DFT results

| formula | functional | breaking Ru-C bond distance at the TS [Å] | rigid-slab imaginary frequency at the first-order saddle point, given as a positive number [cm-1] | q_Bader(ads) at the TS [e] | ΔE_ZPE‡ for the forward reaction [eV] |
|---|---|---|---|---|---|
| reaction Ru(cyclo[C(C(CH3)2)CHCHC(CH3)CHCH])* → Ru* + cyclo[C(C(CH3)2)CHCHC(CH3)CHCH]* on Ru(10-11) | rev-vdW-DF2 | 2.89 | 66 | -0.53 | 0.00 |